DFT results

Compound; Symmetry; Case; Theory; Remark; Result
Ti7MoCN3; Cm; neutral Ti-site vacancy (site 6 of 7), 36-atom cell; DFT-LDA; -; mean density of states in a window of roughly ±0.4 eV centred on EF 0.619 states/eV per atom
V5Se4; I4/m; Hf dopant on a vanadium site (12-fold site), 1 in 15; hybrid DFT (HSE06); doubtful: a missing or small moment may come from starting with too little spin, or none; mean density of states in a window of roughly ±0.4 eV centred on EF 0.413 states/eV per atom
FePt2Sn4; P-1; Ni dopant on a Fe site, 1 in 4; DFT (r2SCAN); -; "mean density of states in a window of roughly ±0.4 eV centred on EF 0.349 states/eV per atom; spin polarization ratio near the Fermi energy -4.04 %; total magnetic moment per cell 2.985 Bohr magnetons; max. atomic spin moment ms 2.937 Bohr magnetons"
Sr2ZnGa4Al3; P-4m2; neutral Ga vacancy (site 1 of 3), 30-atom cell; WC; -; mean density of states in a window of roughly ±0.4 eV centred on EF 0.296 states/eV per atom
TaWMo2C4; P3m1; P substituting for C (next to 3 Ta and 3 W), 1 in 16; DFT (r2SCAN); -; mean density of states in a window of roughly ±0.4 eV centred on EF 0.308 states/eV per atom
BaCo2P2O8; R-3; neutral O-site vacancy (4-fold site), 52-atom cell; DFT (PBEsol); -; "mean density of states in a window of roughly ±0.4 eV centred on EF 0.299 states/eV per atom; spin polarization ratio near the Fermi energy -98.40 %; total magnetic moment per cell 24 Bohr magnetons; max. atomic spin moment ms 2.570 Bohr magnetons"
Ti6PdSb; Pm-3; Co dopant on a Pd site, 1 in 4; hybrid DFT (HSE06); -; mean density of states in a window of roughly ±0.4 eV centred on EF 0.681 states/eV per atom
LaMn12; I4/mmm; -; DFT (r2SCAN); doubtful; "mean density of states in a window of roughly ±0.4 eV centred on EF 0.910 states/eV per atom; spin polarization ratio near the Fermi energy 5.72 %; max. atomic spin moment ms 3.341 Bohr magnetons"
Ni3Cd4; I4/mmm; -; SOGGA; -; mean density of states in a window of roughly ±0.4 eV centred on EF 0.515 states/eV per atom
Y6As2SbBi3; P-1; La dopant on an Y site (next to 3 As and 3 Bi), 1 in 18; hybrid DFT (HSE06); -; mean density of states in a window of roughly ±0.4 eV centred on EF 0.111 states/eV per atom
Hf2CSb; P63/mmc; neutral Hf-site vacancy, 32-atom cell; DFT (r2SCAN); -; mean density of states in a window of roughly ±0.4 eV centred on EF 0.430 states/eV per atom
Ca2PtPd3Al4; P-4m2; neutral Pd-on-Pt antisite, 40-atom cell; DFT (r2SCAN); -; mean density of states in a window of roughly ±0.4 eV centred on EF 0.453 states/eV per atom